DFT results

| crystal | case | theory | remark | E_seg vs. substitutional solute in bulk Ru (E_seg < 0: segregation favored) [eV] |
|---|---|---|---|---|
| Cu at the (10-11)[1-210] symmetric tilt grain boundary in hcp Ru | substituting for Ru 1.9 Å from the boundary plane, one solute atom per 0.66 nm² | DFT (r2SCAN) | this method missed its lab check | -0.21 |